Calculated properties

When gaseous SiH2Cl (name: chlorosilyl radical) is calculated with ωB97X-D3(BJ), the Si–H interatomic distance (central atom to ligand) is 1.484 Å, the Si–Cl distance is 2.053 Å, the Cl-Si-H bond angle (min.) is 108 deg, the maximum Cl-Si-H angle is 109 deg and the θ_H-Si-H is 111 deg.

When the gas-phase dissociative electron attachment e⁻ + Ru(acac)(CO) → Ru(CO) + acac⁻ (acac: acetylacetonato) is calculated with ωB97M-V//ωB97X-D3(BJ) (remark: not checked against measurements), the thermodynamic threshold (T = 0 K) is 1.10 eV.

We ran PBEsol on r2SCAN geometries on gallium diffusion by exchange with a vacancy in orthorhombic nickel monosilicide (space group Pnma) (at a Si lattice site with a paired Si vacancy, cell axes ordered b < a < c) (remark: the same calculation in r2SCAN missed its lab check; an upper bound) and found that its activation energy for diffusion with a frozen-in vacancy concentration is 1.66 eV.

We ran PBEsol + dilute-defect thermodynamics on hexagonal Al₃Zr₄ (space group P6/mmm) (0.2 at.% Zr-rich) (remark: the same calculation in r2SCAN missed its lab check on diffusion in compounds; a lower path may exist) and found that its total effective activation energy (vacancy formation plus migration) for diffusion perpendicular to the c axis by Zr vacancies at 300 °C is 5.66 eV, its effective activation energy for Al interstitial-mediated diffusion in the basal plane at 300 °C (formation + migration) is 5.13 eV and its effective activation energy for Zr interstitial-mediated diffusion in the basal plane at 300 °C (formation + migration) is 4.33 eV.

We ran r2SCAN+rVV10//rev-vdW-DF2 on the elementary step MoOCl₄* → MoCl₄* + O* on C₂H₅-covered Mo(110) with 3.6 preadsorbed C₂H₅ per nm² (slab cell with a surface area of 1.12 nm²) (remark: the same calculation in rev-vdW-DF2 missed its lab check on clean surfaces' barriers; the layer rearranges into a higher form than its reference, and a lower one may exist; an adsorbed state may be short-lived; it may split as it lands; the barrier may be too high, as the path starts above the reactants' lowest state) and found that its activation energy from the adsorbed reactant is 0.43 eV.

When an adlayer of atomic B on Co(0001) (0.85 nm² cell) is calculated with optB88-vdW//rev-vdW-DF2 (remark: not checked against measurements; at best metastable in rev-vdW-DF2; lies above a mixture of thinner and denser layers in rev-vdW-DF2; may be far too high, as forms that rebuild the surface were set aside), the average formation energy per adsorbate at a coverage of 14.1 nm⁻², relative to gas-phase BH₃ and H₂ is -0.91 eV.

We ran hybrid DFT (HSE06) on an N vacancy near the interface of Al2O3 on GaN(0001) (3.5 Å into the GaN from interface 2, the N face, (000-1), of GaN against Al2O3, at a site bonded to 4 Ga) (remark: one site in one model; a metastable level; this method missed its lab check) and found that its position of the vertical +2 → +1 level above the top of the valence band of GaN is 1.58 eV, its relaxation energy after the vertical transition from charge +2 to +1 is 0.98 eV, its position of the vertical +1 → +2 level above the top of the valence band of GaN is -0.29 eV, its relaxation energy after the vertical transition from charge +1 to +2 is 0.89 eV and its ΔQ between the relaxed geometries of charge states +2 and +1 is 3.6 amu^½ Å.

When Nᵢ in 2H-aluminum nitride (charge +2, spin 1/2, about C1 symmetry, nucleus: N with 1 N at 1.19 Å and 1 Al at 1.93 Å, part of the defect and with the most spin) is calculated with hybrid DFT (HSE06), the ¹⁴N principal hyperfine coupling constant (smallest in magnitude) is -10.3 MHz, the ¹⁴N HFC principal value Aii (second largest in magnitude) is -13.1 MHz, the ¹⁴N hyperfine A-tensor eigenvalue with the largest absolute value is 85.5 MHz and the part of the ¹⁴N hyperfine constant a_iso due to core-electron spin polarization is -32.8 MHz.

When the reaction CH2CN* → CHCN* + H* on Al-terminated RuAl(100) is calculated with RPBE//rev-vdW-DF2, the activation energy from the adsorbed reactant is 1.30 eV.

When the aqueous cleavage of the Si-Ge bond of Si(OSiH3)3-GeH3 (a cluster model of SiGe under its native oxide) by HF (3 additional explicit water molecules, 1 M etchant, associative mechanism) is calculated with LC-ωPBE-D3(BJ)/SMD//B3LYP-D4 (remark: this method missed its lab check; a structure keeps a stray imaginary mode), the Gibbs free energy change at 25 °C from the separated reactants to the second intermediate, with the bond broken and a new group bonded to the central atom is 53.9 kJ/mol.

We ran RPBE ΔSCF on r2SCAN+rVV10 geometries on a Si atom (in Cl2Si; bonded to 2 Cl, and to 3 Ir of the surface) of reacted SiHCl3 (split into Cl2Si (on Ir), H (on Ir) and Cl (on Ir)) on clean Ir(111) (coverage 0.98 × 10¹⁴ cm⁻²) (remark: not checked against measurements; other products may be lower) and found that its Si 2p3/2 core-level shift relative to Si bonded to H and 3 Cl in gas-phase SiHCl₃, with the work function of the adsorbate-free surface added is -3.23 eV.

We ran HISS on Li_Ga in beta-gallium oxide (space group C2/m) (Ga site surrounded by 4 O atoms averaging 1.84 Å away, m_tot(q = 0) = 2 μB, m_tot(q = -1) = 1 μB) (remark: such values missed their lab check) and found that its vertical transition energy for radiative electron capture, initial charge state 0 is 1.94 eV and its vertical excitation energy from the defect level to the CBM, initial charge state -1 is 4.78 eV.

We ran LC-ωPBE-D3(BJ)/SMD//B3LYP-D4 with no outer waters on the binding of F⁻ to [TaF₅(H₂O)₂] in water to give [TaF₆]⁻ and 2 H₂O (remark: the same calculation in ωB97M-V/SMD missed its lab check; the method's mean absolute error on like measurements is 8.8 log units) and found that its log10 of the complex formation constant at 25 °C is 30.7.

When Znᵢ diffusion in 4H-silicon carbide (path: the lowest for long-range travel within one plane, charge 0) is calculated with hybrid DFT (HSE06) (remark: a rival form or path lies close; not checked against measurements), the ΔP_min, lowest principal value of the transition-state elastic dipole tensor less the orientational average of the ground-state one (P > 0 for expansion) is -5.2 eV, the middle eigenvalue of ΔP = P_saddle − ⟨P_ground state⟩, with ⟨ ⟩ the average over orientations (positive for lattice expansion) is -5.0 eV and the largest principal value of the saddle-point elastic dipole tensor relative to the orientationally averaged ground-state dipole tensor (positive for lattice expansion) is 7.7 eV.

We ran ωB97M-V/SMD//B3LYP-D4 on the second intermediate in the aqueous cleavage of the Si-Ge bond of Si(GeH3)2(OH)-GeH3 (a cluster model of SiGe) by HF2⁻ (3 further explicit waters, etchant at 1 mol/L, associative path; at this point: with the bond broken and a new group on the center) (remark: a structure keeps a stray imaginary mode) and found that its intrinsic atomic orbital partial charge on the central silicon atom is 1.17 e, its IAO partial charge of the leaving germanium atom is -0.13 e and its Wiberg bond order (WBO) of the new silicon–fluorine bond is 0.58.

When the gas-phase dissociation ZnMe(NC4H8)⁻ → ZnMe⁻ + NC4H8 (ligand: pyrrolidino) is calculated with ωB97M-V//ωB97X-D3(BJ) (remark: not checked against measurements; the ion is at best metastable), the E_diss at 0 K is 1.80 eV.

We ran harmonic transition-state theory on r2SCAN+rVV10//rev-vdW-DF2 on the elementary step RhCl(CO)₂* + H* ⟶ Rh(CO)₂* + HCl* on H-precovered Rh(111) at 6.0 H per nm² (slab cell with a surface area of 1.01 nm²) (remark: the same calculation in rev-vdW-DF2 missed its lab check on clean surfaces' barriers; only an estimate, as no saddle converged; the slab's lower magnetic state isn't used; may be too fast, as any rise to the separated fragments isn't counted) and found that its log10 of the forward reaction rate per site in s⁻¹ at unit coverages and 200 °C is -6.2, its log10 of the forward reaction rate per site in s⁻¹ at unit coverages and 300 °C is -2.4 and its log10 of the forward reaction rate per site in s⁻¹ at unit coverages and 400 °C is 0.2.

We ran DFT (r2SCAN) on H_i in a-In-Ga-Zn-O (In:Ga:Zn = 5:1:3) (defect charge 0, H bridging Zn and In at 1.79 and 1.96 Å respectively, H to nearest O 2.33 Å) (remark: a learned potential made the glass) and found that its net charge on H by Bader partitioning is -0.18 e.

When a Zn atom (bonded to 4 O and 1 H; to 5 O without the defect; 1.77 Å from the defect) at an O vacancy holding one H (charge +1; as H on metal; the missing O was bonded to 1 In, 1 Ga and 1 Zn; nearest metals Ga at 1.7 Å, Zn at 2.0 Å, In at 2.3 Å, Ga at 2.8 Å and Ga at 3.3 Å) in low-density a-InGaZnO₄ model with ρ = 5.53 g·cm⁻³ is calculated with LAK on r2SCAN geometries (remark: such values missed their lab check; a learned potential made the glass; includes a lasting rearrangement of the glass), the nuclear quadrupole coupling constant C_Q of ⁶⁷Zn is 18.2 MHz.

We ran rev-vdW-DF2 on the band of the symmetric C-H stretch of CH2 bonded to C and N (the higher in wavenumber of 2 such; one mode per cell) at the reacting site after the step O-H* + Hf(NEtMe)4 → O-Hf(NEtMe)3* + HNEtMe on (101) surface of α-cristobalite SiO₂ with 4.9 Q³ silanols/nm² (1.6 nm² per periodic cell) (remark: not checked against measurements; the product may have lower forms) and found that its surface-normal component of the infrared intensity per cell is 20 km/mol.

When vacancies created by randomly removing Co atoms in cubic cobalt disilicide (space group Fm3̄m) (2.9 defects per 100 lattice sites, i.e. 9% of the Co sublattice) is calculated with DFT-PBEsol, the typical nearest-neighbor distance d(Co–Co) is 3.69 Å, the typical distance d(Co–Si) to the closest Si atom is 2.27 Å and the typical nearest-neighbor distance d(Si–Si) is 2.61 Å.

When gaseous RuF(CO) (name: carbonylfluororuthenium) is calculated with CCSD(T)//ωB97X-D3(BJ) (remark: not checked against measurements; a ground state's spin is unsure), the adiabatic ionisation energy is 8.84 eV.

We ran LAK on r2SCAN geometries on an In atom (bonded to 5 O and 1 H; to 4 O without the defect; 2.04 Å from the defect) at interstitial H (charge -1; as H on metal; nearest metals In at 1.9 Å, In at 2.0 Å, In at 2.9 Å, In at 3.1 Å and In at 3.1 Å) in amorphous In₂O₃ (a-In₂O₃) (remark: such values missed their lab check, which had only other elements; a learned potential made the glass; usually not the lowest form at this charge) and found that its ¹¹⁵In NMR quadrupolar coupling parameter C_Q is -271 MHz.

We ran PW6B95-D3(BJ)//ωB97X-D3(BJ) on the encounter complex for gas-phase conversion of Ir(CH₂CHCH₂)(CO)₃ and AlCl₃ into IrCl(CO)₃ and Al(CH₂CHCH₂)Cl₂ by ligand exchange (spin singlet) (remark: not checked against measurements) and found that its relative enthalpy at 298 K (vs. separated reactants) is -106.1 kJ/mol.

When W on Ga's site with added H near the interface of amorphous Al2O3 on amorphous InGa3Zn2O8 (0.6 Å into the amorphous InGa3Zn2O8 from interface 1) is calculated with TASK (remark: one site in one model; a metastable level in HSE06; the glass itself may hold the carrier; the same calculation in HSE06 missed its lab check), the thermodynamic charge-state transition energy (+2/+1) measured from the valence band top of amorphous InGa₃Zn₂O₈ is 2.69 eV.

When Bᵢ diffusion in cubic trinickel silicide (space group Pm3̄m) (at the top of the highest barrier on the 3D diffusion pathway, 4 Ni neighboring B) is calculated with DFT (r2SCAN), the QTAIM atomic charge q(B) is 0.01 e and the V_Bader(B) is 6.5 Å^3.

We ran transition-state theory on HSE06-D3(BJ)//r2SCAN+rVV10 with a ωB97M-V cluster correction on the reaction Cl* + H* → HCl(g) (recombinative desorption) with one atom from each of two neighbouring top atoms that aren't dimerised (GeH-Cl and SnH-H) on hydrogen-passivated (2×1) reconstruction of the germanium (001) surface, outside the reaction site (in-plane supercell area 2.56 nm²) (remark: r2SCAN+rVV10 missed its lab check on barriers; a lower path may exist) and found that its log10 of the rate coefficient for crossing the barrier, in s⁻¹, at 300 °C is -3.6, its log10 of the rate coefficient for crossing the barrier, in s⁻¹, at 400 °C is -1.1 and its log10 of the rate coefficient for crossing the barrier, in s⁻¹, at 500 °C is 0.7.

We ran DFT (r2SCAN) on an O atom (bonded to 4 Zn; 3.27 Å from the defect) at interstitial H (charge +1; as a hydroxyl; nearest metals Zn at 2.5 Å, Zn at 2.5 Å, Zn at 2.7 Å, Zn at 2.9 Å and Zn at 3.2 Å) in gallium zinc oxide (amorphous, 1 Ga per 2 Zn) (remark: not checked against measurements; a learned potential made the glass; includes a lasting rearrangement of the glass; without the cell's charged background, about 0.2 eV higher per unit of positive charge; with the core hole its sign may differ) and found that its initial-state O 1s binding energy relative to the average for oxygen in the defect-free film is 0.41 eV and its initial-state ΔBE(O 1s) vs. the same atom without the defect is 0.29 eV.

We ran rev-vdW-DF2 on *CHCHCHCH + *O → *CHCHCHC + *OH on Ru(0001) (remark: not checked against measurements) and found that its ΔEr (each adsorbed species calculated separately) is 0.37 eV.

When the gas-phase dissociation RuO2(OH)⁻ → RuO(OH)⁻ + O is calculated with ωB97M-V//ωB97X-D3(BJ) (remark: not checked against measurements; a ground state's spin is unsure), the E_diss at 0 K is 5.74 eV.

When the reaction Si2Cl6 → Si2Cl5* + Cl* on clean W(110) (in-plane cell area 1.13 nm²) is calculated with rev-vdW-DF2//r2SCAN+rVV10 (remark: r2SCAN+rVV10 missed its lab check on barriers), the apparent activation energy relative to the separated reactants is -0.53 eV.

We ran ωB97M-V//ωB97X-D3(BJ) on the gas-phase reaction CuS⁻ → Cu⁻ + S (remark: not checked against measurements) and found that its E_diss at 0 K is 3.78 eV.